{"compound": "YScTaNbO8", "space_group": "P2", "method": "HSE06", "remark": "doubtful: it includes the strain energy of another functional's geometry", "energy of mixing from YScTa2O8 and YScNb2O8 in the P2 structure [meV/atom]": -1.347}